Computed values

According to DFT-PBEsol, barium manganese tungsten oxide (BaMnWO6) (P312, No. 149) has a harmonic mean of the directional hole effective masses of 1.713 m₀, an isotropic shear modulus μ (Hill approximation) of 40.91 GPa, an E_VRH of 108.2 GPa, a C11 of 210.1 GPa, a C12 of 100.4 GPa and a C13 of 60.01 GPa. According to r2SCAN+D3(BJ)-ATM, magnesium zirconium oxide (Mg2Zr3O8) (C2/m, No. 12) (remark: doubtful) has a harmonic mean of the directional hole effective masses of 1.833 m₀. According to BEEF-vdW, Bi2Li2O2SSe (P4mm, No. 99) has a harmonic mean of the directional hole effective masses of 0.836 m₀. At the r2SCAN+D3(BJ) level, AsClO (P4/nmm, No. 129) shows a harmonic mean of the directional hole effective masses of 0.821 m₀. At the HLE16 level, magnesium gold gallium sulfide (Mg2AuGaS4) (I-42m, No. 121) shows a harmonic mean of the directional hole effective masses of 2.874 m₀. At the DFT-r2SCAN level, Mg4STe3 (Cm, No. 8) shows a harmonic mean of the directional hole effective masses of 0.500 m₀. At the MS-B86bl level, mercury cadmium zinc telluride (HgCd2ZnTe4) (I-4, No. 82) shows a harmonic mean of the directional hole effective masses of 0.114 m₀. According to DFT-PBEsol, Br3Cl3N2Y4 (Cm, No. 8) has a harmonic mean of the directional hole effective masses of 2.597 m₀, an isotropic shear modulus μ (Hill approximation) of 14.55 GPa, an E_VRH of 35.42 GPa, a frequency of the highest optical mode at Γ in the computed cell of 596.3 1/cm, an E_mix (ref. Y2NCl3 and Y2NBr3, both C2/m) of 0.410 meV atom⁻¹ and a polycrystalline Poisson's ratio ν (Hill average) of 0.217. At the mBJ level, CaHMgP (P4/nmm, No. 129) shows a harmonic mean of the directional hole effective masses of 1.034 m₀. According to rVV10, rubidium silver titanium selenide (Rb2Ag2TiSe4) (C222, No. 21) (remark: doubtful) has a harmonic mean of the directional hole effective masses of 0.748 m₀. According to DFT-r2SCAN, Au3NbSe3Te (R3m, No. 160) has a harmonic mean of the directional hole effective masses of 0.396 m₀. At the rVV10 level, NiCuC4N4 (Cmcm) (remark: doubtful) shows a harmonic mean of the directional hole effective masses of 3.451 m₀.